DFT results

formula; symmetry; system; functional; remark; result
m-HfO₂; -; complex of Nb incorporated on the Hf sublattice and S incorporated on the O sublattice, charge 0, spin 1/2, on the O site with 3 Hf at a mean 2.08 Å, about C1 symmetry, nucleus: Nb with 6 O at 2.09 to 2.23 Å and 1 S at 2.31 Å, part of the defect and with the most spin; r²SCAN on HSE06 geometries; -; Voronoi spin population of the atom 0.722 electrons
aqueous HO₂⁻ oxidizing the Si-Si bond of the SiGe model cluster SiF₃-Si(SiH₃)₂GeH₃; -; extra explicit H2O: 3, etchant: 1 mol/L, reaction type: multistep oxidation; ωB97M-V/SMD//B3LYP-D4; "this method missed its lab check; no saddle was found, so a constrained structure stands in for it"; ΔG‡(TS1) vs. separated reactants (Si–O formation, 25 °C) 23.8 kJ mol⁻¹
outward diffusion of O at the Ru(0001) surface; -; the most weakly bound atom of an adsorbed layer of 10.5 O atoms/nm² (6 per cell), with the others left on the surface, from its most stable site up to 2.15 Å deep to that on the surface; rev-vdW-DF2 + harmonic transition-state theory; not checked against measurements; "lg(k/s⁻¹) at 200 °C -1.4; lg(k/s⁻¹) at 300 °C 1.2; lg(k/s⁻¹) at 400 °C 3.0"
clean wurtzite ZnO(101̄0); -; "N atom (in C4H13N2Si; bonded to 2 C and Si, and to Zn of the surface) of the adsorbed product of the step SiH(NMe2)3 → SiH(NMe2)2* + NMe2*, 0.75 nm⁻² coverage"; r²SCAN ΔSCF on r²SCAN+rVV10 geometries; "not checked against measurements; the product may have lower forms"; "N 1s core-level shift relative to N bonded to 2 C and Si in gas-phase SiH(NMe2)3 1.28 eV; N 1s core-level shift in the initial-state approximation, referenced to N bonded to 2 C and Si in gaseous HSi(NMe2)3 2.66 eV; final-state (screening) part of the N 1s shift relative to N bonded to 2 C and Si in gaseous SiH(NMe2)3 -1.38 eV"
ferroelectric TaLiO₃; -; Pd interstitial; DD-RSH-CAM; "a lower state may be missing; less sure for a partly filled d or f shell; the guest may have taken a host atom's site; this method missed its lab check"; "(4+/2+) level relative to the valence band maximum 2.69 eV; (4+/2+) level's depth below the conduction band minimum 3.85 eV; (2+/+) level relative to the valence band maximum 4.20 eV; (2+/+) level's depth below the conduction band minimum 2.34 eV; (+/0) level relative to the valence band maximum 4.91 eV; (+/0) level's depth below the conduction band minimum 1.63 eV"
TiN; Fm-3m; interstitial P, P takes a site of N and pushes that atom out, under 1 bar of P2, if no compound forms; r²SCAN; "not checked against measurements; the small cell strains the interstitial, raising its energy"; "log₁₀ ceq (dissolved P atoms per host atom, T = 100 °C) -105.4; log₁₀ ceq (dissolved P atoms per host atom, T = 400 °C) -60.3; log₁₀ ceq (dissolved P atoms per host atom, T = 800 °C) -39.4"
ZrI₂* + H* → ZrI* + HI* on Al-terminated D0₂₃-ZrAl₃(110); -; -; optB88-vdW//rev-vdW-DF2; this method puts whole depositions too far uphill; reaction energy for separately adsorbed reactants and products 1.99 eV
tetragonal (P42/nmc) Hf₀.₅Zr₀.₅O₂:Ba with Ba at a cation-site fraction of 3.12% and compensating V_O at an O-site fraction of 1.56%; -; in-plane lattice fixed to the polar phase's (111) plane at -1% biaxial strain, most stable orientation of this phase, one Zr₁₆Hf₁₅BaO₆₃ special quasirandom structure; r²SCAN+rVV10; the tetragonal cell is distorted, and is tetragonal only on average; "mean Bader net atomic charge on hafnium 2.73 e; mean Bader net atomic charge on zirconium 2.69 e"
Zn–O cleavage by H₂SO₄(aq) in Zn(OH)(H₂O)₂–OZn(OH)(H₂O)₂ (In, Ga, Zn or Sn oxide model cluster, e.g. for IGZO or ITO); -; extra explicit H2O: 3, etchant: 1 mol/L, preassociated, pathway: metal binds incoming ligand first; r²SCAN-D4/SMD//B3LYP-D4; "this method missed its lab check; includes the metal's uptake of water; the metal may hold too few waters; forms with a further bridge, which can be much lower, were left out"; ΔG of TS2 vs. separated reactants (Zn–O cleavage, 25 °C) -92.9 kJ mol⁻¹
Si₂₈B₆P₄O₇₅ glass (a borophosphosilicate with Si, B and P in the atomic proportions 14:3:2); -; one NH3 molecule, at one cell's bottleneck, in a ring of 9 Si, 1 B, 2 P and 12 O atoms, centred 2.25 Å from the nearest atom of the undisturbed glass, closest contact H to O 2.10 Å, at the transition state; r²SCAN+rVV10; "the glass is a bond-switching model; the barrier is only a lower bound for its path; a lower path may be missing"; "7th highest guest harmonic frequency in the frozen-host approximation 450 1/cm; 8th highest guest harmonic frequency in the frozen-host approximation 270 1/cm; 9th highest guest harmonic frequency in the frozen-host approximation 250 1/cm; 10th highest guest harmonic frequency in the frozen-host approximation 180 1/cm; 11th highest guest harmonic frequency in the frozen-host approximation 160 1/cm"
clean GaN(101̄0) surface; -; ordered monolayer of the thiol C11H24OS (R-SH → RS* + H*, R = 11-hydroxyundecyl, H* on a surface anion), packing density 2.43 molecules/nm², 2 per supercell; optB88-vdW on rev-vdW-DF2 geometries; not checked against measurements; SAM formation energy per molecule vs the unfunctionalized surface and gas-phase precursor (negative if exothermic) -3.99 eV
amorphous Si₂N₂O surface with 1.7 NH₂/nm², 3.4 OH/nm² and 3.4 NH/nm²; -; etch step (*N)(*O)2Si(NH2) + HF(g) → (*N)(*O)SiF(NH2) + *OH (HF breaking the Si-O back bond, with a neighbouring group of the surface as the proton's relay), central Si with r(Si–O) = 1.63, 1.64 Å and r(Si–N) = 1.71, 1.72 Å before reaction, scissile bond 1.63 Å, A_cell = 1.18 nm²; r²SCAN+rVV10; "this method missed its lab check on barriers; its edge-sharing tetrahedra may be unusually reactive; one patch of a glass that a learned potential made; one site of one small amorphous model; the surface is metastable, as it has a lower form"; "activation energy from the adsorbed state 1.75 eV; energy of the transition state with respect to the infinitely separated reactants 0.76 eV; reverse barrier height 1.10 eV"
bare a-Al₂O₃; -; one impact of a neutral 50 eV Ar atom, impinging along the normal, 0.1 Å from the highest Al atom, its line 0.10 Å from an Al 0.5 Å down from the top and 1.69 Å from an O at the top, 0 K slab; r²SCAN+rVV10 on r²SCAN geometries; "not checked against measurements; one trajectory, not a mean; a learned potential made the glass; too near zero to tell its sign"; residual energy change ΔE (relaxed slab and departed species at rest minus unperturbed slab and free projectile) 0.09 eV
W₂C; No. 162; Cr diffusion via vacancies, W sublattice, paired with V_W, rich limits at the elemental references or the onset of spontaneous vacancy formation, other compounds not considered; optB86b-vdW on r²SCAN geometries; "the same calculation in r2SCAN missed its lab check; diffusion in real samples may be far faster"; "activation energy for diffusion including vacancy formation in the tungsten-rich limit 3.99 eV; activation energy for diffusion including vacancy formation in the carbon-rich limit 3.91 eV"
an N vacancy with added H near the interface of Si3N4 on the polar faces of GaN; -; 1.4 Å into the amorphous Si3N4 from interface 2, the N face, (000-1), of GaN against Si3N4; HSE06; "one site in one model; the passivant doesn't stay bonded at the defect; this method missed its lab check"; isotropic Si-29 hyperfine coupling constant of the atom with the largest spin density, charge state +1 -559.1 MHz
single F atom inserted into amorphous W₃₆Si₁₄N₅₀; -; avg. over cells, w/o ZPE; RPBE on rescaled r²SCAN geometries; "not checked against measurements; a cell of the glass isn't fully settled; the settled glass's own saddles weren't calculated, which makes the barrier unsure; an unconverged hop may be higher; for H in metallic glasses such barriers are mostly above the measured ones; a learned potential made the glass"; Ea,perm (per atom, vs. F₂ gas) -0.16 eV